{"formula": "BaYIn2", "sg": "#123", "case": "neutral In-site vacancy, 32-atom host supercell", "xc": "GGA-PBEsol", "electronic density of states near the Fermi level (within about 0.4 eV) [states/eV per atom]": 0.706}
{"formula": "Ni3O4", "sg": "#65", "case": "neutral O-site vacancy (4-fold site), 28-atom host supercell", "xc": "PBEsol+DMFT", "maximum long-time d-shell magnetic moment in the paramagnetic phase [μB]": 1.836, "largest instantaneous d-electron local moment [μB]": 1.888}